{"compound": "Ba2FeTaO6", "space_group": "No. 225", "system": "P4/mmm atomic arrangement with 100% mixed pairs", "method": "r²SCAN", "remark": "not the ground state", "density [g/cc]": 7.541, "mean distance to the closest neighbouring atom [Å]": 2.181, "a [Å]": 8.118}